Calculated properties

r²SCAN+rVV10 run on OH-terminated β-Ga2O3(010) with 5.8 terminal OH/nm² plus 5.8 bridging OH/nm², reaction O-H* + O-ZnEt* → (O)2Zn* + C2H6 (later ligand exchange; following O-H* + ZnEt2 → O-ZnEt* + C2H6; the grafted Zn is bonded to one O and two OH of the surface), 1.37 nm² supercell finished: Bader partial charge of the reacting oxygen atom at the transition state = -1.29 e, Bader partial charge of the reacting hydrogen atom at the transition state = 0.49 e, Bader partial charge of the reacting zinc atom at the transition state = 1.28 e, Bader partial charge of the reacting carbon atom at the transition state = -0.37 e
r²SCAN+rVV10 run on layered Ruddlesden-Popper perovskite Ca3Ti2O7, (001)-oriented film, 0% biaxial strain, Cmc2₁, axes of the ideal RP cell with a ≤ b (remark: this method missed its lab check; the cell is polar, so this may be a frozen ferroelectric's response; r2SCAN+rVV10 missed a lab check of how strain shifts anatase's soft mode) finished: soft-mode fraction of the ionic dielectric constant along a = 0.63, fraction of the b-axis ionic permittivity due to the soft mode = 0.63
transition-state theory on HSE06-D3(BJ)//r²SCAN+rVV10 run on β-Si3N4(0001) with surface group densities of 6.0 nm⁻² for NH2 and 6.0 nm⁻² for NH, etch step (*N)2(*NH)SiH + HF(g) → (*N)2SiHF···*NH2 (HF adding across the Si-N back bond (to *NH)), cell area 1.50 nm² (remark: r2SCAN+rVV10 missed its lab check on barriers; a higher saddle may lie on the way) finished: log10 of the rate constant in s⁻¹ for reaction from the adsorbed state at 25 °C = -9.3, log10 of the rate constant in s⁻¹ for reaction from the adsorbed state at 600 °C = 5.2
G0W0@ωB97X-D3(BJ)//ωB97X-D3(BJ) run on gaseous MoCl5(NMe3), name: pentachloro(trimethylamine)molybdenum (remark: not checked against measurements) finished: ionization energy of occupied level 13, counted from the highest, degenerate levels grouped = 13.6 eV, ionization energy of occupied level 14, counted from the highest, degenerate levels grouped = 13.6 eV, ionization energy of occupied level 15, counted from the highest, degenerate levels grouped = 13.8 eV, ionization energy of occupied level 16, counted from the highest, degenerate levels grouped = 13.9 eV, ionization energy of occupied level 17, counted from the highest, degenerate levels grouped = 14.7 eV, ionization energy of occupied level 18, counted from the highest, degenerate levels grouped = 14.9 eV
r²SCAN run on molybdenite (MoS2) (No. 194), oxygen–hydrogen defect pair (O_{S}–H_{i}), 2H polytype, at the measured lattice, charge 0, Cs symmetry, local vibrational mode: the 4th highest of 4 (remark: may lie within the host's longitudinal optical band) finished: H→D isotope shift of the defect's harmonic vibrational frequency = -6.3 1/cm, harmonic frequency ratio r = ω(H)/ω(D) for deuterium substitution of the defect's hydrogen = 1.013, harmonic ¹⁶O → ¹⁸O isotope shift for the defect O atom = -14.6 1/cm
r²SCAN run on Ru substituting for Si at the (211) twin boundary in C11b WSi2, substituting on the most open Si site, one solute atom per 0.85 nm² (remark: not checked against measurements) finished: impurity segregation energy with respect to a substitutional lattice site in bulk WSi2 (negative if bound) = -2.31 eV
TASK run on interstitial O defect in the near-interface region of an amorphous Al2O3/bixbyite In2O3(001) stack, 0.0 Å into the amorphous Al2O3 from interface 2, bonded to 2 Al + 1 O at charge +2, bonded to 4 In at charge -2 (remark: one site in one model; its depth differs with its charge; the same calculation in HSE06 missed its lab check) finished: effective correlation energy U (negative for negative-U behavior), charge state 0 = 1.48 eV
r²SCAN ΔSCF run on h-BN (No. 194), silicon–vacancy defect pair (Si_{B}–Va_{N}), at the measured lattice, charge -2, atom: Si with 2 N at 1.93 to 1.96 Å and 3 B at 1.94 to 2.29 Å, part of the defect (remark: such values missed their lab check; the frozen core may make Si's shifts 10 to 20% too large) finished: Si 2p XPS chemical shift vs. Si on the B site (q = +1) = -6.37 eV, Si 2p initial-state CLS vs. Si_B (q = +1) = -5.73 eV, final-state relaxation contribution to the Si 2p BE shift (reference: Si on the B sublattice at charge +1) = -0.64 eV
DD-r²SCAN run on tetragonal O3SrTi, substitutional ruthenium on the titanium site, net spin moment: 1 μB for charge -1, 0 μB for charge -2 (remark: depends on the cell's size; may include a distortion of the host itself; such values missed their lab check) finished: vertical transition energy for radiative electron capture, initial charge state -1 = 0.14 eV, vertical photoionisation energy for electron release from charge state -2 = 1.40 eV, vertical transition energy for radiative hole capture, initial charge state -2 = 2.35 eV, Franck-Condon photoionization energy for hole release from charge -1 = 3.61 eV
HSE run on HfZrO4 (Pc), Fe on Hf's site, net spin 6 μB at charge 0 and 5 μB at charge -1 (remark: the same atoms are lower as another defect; the spin is unsure; from an extrapolated curve; such values missed their lab check) finished: E_rel (q = 0, from the q = -1 geometry) = 1.10 eV, S (q = 0, from the q = -1 geometry) = 31
HSE06-D3//r²SCAN+rVV10 run on pyridine adsorbed on Ge(110), with one H on each top Ge atom, coverage 0.74 per nm², intact (remark: not checked against measurements) finished: adsorption energy E_ads (negative = exothermic) = -0.44 eV
r²SCAN run on amorphous Ga-Zn oxide (Ga:Zn = 5:1), O atom (bonded to 3 Ga; 3.11 Å from the defect) at an O vacancy holding two H (charge +2; as one H on metal and a hydroxyl; the missing O was bonded to 3 Ga; nearest metals Ga at 1.8 Å, Ga at 2.0 Å, Ga at 2.2 Å, Ga at 3.1 Å and Zn at 3.6 Å) (remark: such values missed their lab check; a learned potential made the glass) finished: ¹⁷O NMR quadrupolar coupling parameter C_Q = 4.08 MHz, electric field gradient asymmetry parameter = 0.78
r²SCAN run on 4H-SiC (P63mc), vanadium (V, which isn't a vacancy) on Si's site next to interstitial H, on the quasi-cubic site of Si, net spin 1 μB at charge +1 and 2 μB at charge 0 (remark: such barriers missed their lab check, and real ones can be far lower) finished: Marcus activation energy for electron capture by the defect in charge state +1 = 0.69 eV, classical activation energy for hole capture at charge 0, from the CC diagram = 0.36 eV, Marcus barrier for hole capture in charge state 0 = 0.21 eV
RPBE on r²SCAN geometries run on NiSi2 (No. 225), substitutional manganese on the nickel site (remark: not checked against measurements) finished: dissolution energy of Mn with elemental bulk Mn and Ni as reference states = -0.21 eV
HSE06 on r²SCAN geometries run on amorphous In-Zn-O with In:Zn = 1:2, O atom (bonded to 1 In and 3 Zn; 3.89 Å from the defect) at an O vacancy (charge +2; the missing O was bonded to 2 In and 1 Zn; nearest metals In at 2.1 Å, Zn at 2.2 Å, In at 2.3 Å, Zn at 2.6 Å and Zn at 3.2 Å) (remark: such values missed their lab check; a learned potential made the glass) finished: ¹⁷O NMR quadrupolar coupling parameter C_Q = 3.21 MHz
HSE06+D3(BJ) run on near-interface V_O, amorphous HfO2 on 1L WSe2, 3-coordinated site (all Hf) in amorphous HfO2, 6.3 Å away from interface 1 (remark: one site in one model) finished: net spin magnetic moment in charge state 0 = 0.00 μB, shortest Hf-Hf distance across the vacancy in charge state 0 = 3.17 Å